Computed values

ωB97X-D3(BJ) gives gaseous Pt(CO)2(NMe3)⁺ (doublet, cation of: dicarbonyl(trimethylamine)platinum) a highest Hirshfeld spin population on one carbonyl ligand of 0.11 and a NMe3 Hirshfeld spin population of 0.1. ωB97X-D3(BJ) predicts that gaseous Cr(CO)4(NH3)⁻ (doublet, anion of: amminetetracarbonylchromium) has a highest Hirshfeld spin population on one carbonyl ligand of 0.23 and a net Hirshfeld spin of the NH3 fragment of 0.04.